First-principles data

compound  system  functional  remark  result
bare Ru(0001)  reaction NMe2* + H* → HNMe2 (ligand's removal by adsorbed hydrogen; following HNMe2 → NMe2* + H*), 1.01 nm² cell  r²SCAN+rVV10  -  Bader charge of the reacting N atom at the transition state -1.04 e; Bader charge of the reacting H atom at the transition state -0.01 e
O out-diffusion at the Al/Sc-terminated Al3Sc(111) surface  1.1 O atoms/nm², from the lowest-energy site at a depth of 2.15–4.3 Å to the lowest-energy site within 2.15 Å below the surface  r²SCAN+rVV10 on rescaled rev-vdW-DF2 geometries  not checked against measurements  overall barrier (without zero-point energy) 0.15 eV
Si0.5Ge0.5(100)-(2×1):H with one H per dimer atom  surface Ge atom (bonded to 2 Ge and Si; 0.2 Å above the adsorbate-free surface's top heavy atom) beside reacted 1,3-dimethylimidazol-2-ylidene (turned into C5H9N2 (with H from the slab, with no bond to the surface)), adsorbed at a surface density of 0.82 × 10¹⁴ per cm²  r²SCAN ΔSCF on r²SCAN+rVV10 geometries  one random arrangement of the alloy; a 3p hole stands in for the 3d one; other products may be lower  core-level Ge 3d5/2 binding energy (from the vacuum level of the adsorbate-free surface, calibrated to one measured line) 33.22 eV; core-level Ge 3d5/2 binding-energy shift (relative to the substrate's own line) -0.42 eV; initial-state part of the Ge 3d5/2 shift (relative to the substrate's own line) -0.36 eV; final-state (screening) part of the Ge 3d5/2 shift (relative to the substrate's own line) -0.06 eV
acid hydrolysis of the Si–N bond in the silicon nitride cluster model Si(NH2)2(OH)-NHSiH3 by H3O⁺ in aqueous solution  no further explicit waters, etchant at 1 mol/L, associative path  LC-ωPBE-D3(BJ)/SMD//B3LYP-D4  this method missed its lab check; the change with temperature is unreliable; probably overstates the barrier, as another protonated group would leave first; with so few waters the separated reactants lie too high, so the etchant seems too reactive; ωB97M-V's Si-N barriers are far below those from measured etch rates  log10 of the Eyring rate per bond in s⁻¹ (80 °C, 1 mol/L of etchant) -5.3; log10 of the Eyring rate per bond in s⁻¹ (160 °C, 1 mol/L of etchant) -2.0
low-density amorphous InGaZnO4 (4.75 g/cm³)  O atom (bonded to 2 In and 1 Ga at 1.82 to 2.24 Å), quenched structure 7, no defects  HSE06 on r²SCAN geometries  such values missed their lab check; a learned potential made the glass; the sign means little, as η is near 1  quadrupole coupling C_Q of ¹⁷O -5.53 MHz
P21/c-phase ZrO2 with 6.25% of cation sites Y, 3.12% of cation sites Ce and 1.56% of O sites vacant to compensate charge  no applied stress, one SQS realization with cell contents Zr29Y2CeO63  r²SCAN+rVV10  -  shortest edge of the pseudocubic cell 5.159 Å; middle edge of the pseudocubic cell 5.246 Å; longest edge of the pseudocubic cell 5.310 Å
sapphire (aluminium oxide)  point defect C_Al, charge +2, spin 1/2, about C1 symmetry, nucleus: Al with 6 O at 1.83 to 1.97 Å, 1.86 Å from the atom with the most spin  HSE06 hybrid DFT  the isotropic part lacks core polarization  principal ²⁷Al hyperfine value (smallest in size) -23.8 MHz; principal ²⁷Al hyperfine value (middle in size) -26.9 MHz; principal ²⁷Al hyperfine value (largest in size) -27.6 MHz
a free-standing (-101) film of 8 cation layers cut from monoclinic (P21/c) Hf0.5Zr0.5O2  Hf and Zr in alternate planes, in-plane lattice relaxed, with areas as cut, bare  r²SCAN+rVV10  not checked against measurements; the k-mesh can miss a band edge  electron affinity (from the bulk band edge, mean of both faces) 2.58 eV